the gas-phase dissociative electron attachment e⁻ + AlH2(OH) → AlH(OH)⁻ + H | r2SCAN-D4//ωB97X-D3(BJ) (remark: not checked against measurements) | thermochemical reaction threshold ΔE(0 K) 2.51 eV
gas-phase electron–ScO(OH) collision process yielding the Sc(OH)⁺ fragment ion, a neutral O atom and 2 free electrons | B2GP-PLYP-D3(BJ)//ωB97X-D3(BJ) (remark: not checked against measurements) | thermochemical reaction threshold ΔE(0 K) 13.00 eV